First-principles data

According to HSE03, the (100) surface of TlIn4I5 (Immm) (9.6 Å film) has a calculated min. direct gap of 2.559 eV.

According to DD-r2SCANH, a neutral Cs interstitial in Cs2BiCl5 (I4mm, no. 107) (supercell of 32 atoms) has a calculated energy of the lowest unoccupied state relative to the highest occupied state of 3.253 eV, a cell spin magnetic moment of 1 μB and a highest spin magnetic moment among all atomic sites of 0.401 μB.

At the LDA level, Te substituting for Se (site 1 of 3) in Nb2Mo2S5Se3 (P1) (1 in 6) shows an electronic DOS in a window of about ±0.4 eV centered on the Fermi energy of 0.597 states/eV per atom.

According to r2SCAN, a substitutional Ag impurity at the Mn site in CsCl-type MnPd (6.25% Ag doping) (remark: not the ground state) has a unit-cell edge length a of 3.115 angstrom, an average bond length at the dopant site (8 nearest neighbors) of 2.761 angstrom and a ΔV_atom/V_atom of 0.483 %.

According to HISS, ThCrS3(001) surface (Pnma, no. 62) (film 11.7 angstroms in thickness) (remark: not the ground state; doubtful) has an ionization potential (IP) of 4.45 eV.

At the DD-PBE0 level, a substitutional Ga impurity at the Cd site in MgCdZnS3 (Cm, no. 8) (16.7% Ga doping) shows a calculated widest DOS gap near the Fermi level E_F of 2.378 eV and a calculated energy of the lowest unoccupied state relative to the highest occupied state of 0.000 eV.

According to WC, a substitutional N impurity at the O site (site 2 of 3) in strontium pyroantimonate (Imma, no. 74) (1 out of 28) has a cell spin magnetic moment of 1 μB and a highest spin magnetic moment among all atomic sites of 0.722 μB.

At the optB88-vdW level, Bi substituting for Nb in D022 NbAl3 (I4/mmm) (1 in 9) shows an electronic DOS in a window of about ±0.4 eV centered on the Fermi energy of 0.323 states/eV per atom.